First-principles data

We ran PBEsol on HSE06 geometries on the sulfur–titanium complex (S(O)–Ti(Hf)) in m-hafnia (charge -1, spin 1/2, on the O site with 3 Hf at a mean 2.08 Å, about C1 symmetry, nucleus: Ti with 5 O at 1.91 to 2.20 Å and 1 S at 2.31 Å, part of the defect and with the most spin) (remark: transition-metal guests' couplings missed their lab check; the orbital term is left out, and may be large) and found that its ⁴⁷Ti anisotropic hyperfine coupling b (A∥ = a + 2b) is 14.5 MHz.